orthorhombic Al2InGaNSb3 (Amm2)
functional: HSE06
formation enthalpy: -0.08 eV/atom

monoclinic HgTl2PbBr4 (C2/m), (010) biaxial strain, ε = -1.5%
functional: SCAN0
theoretical smallest direct gap: 3.767 eV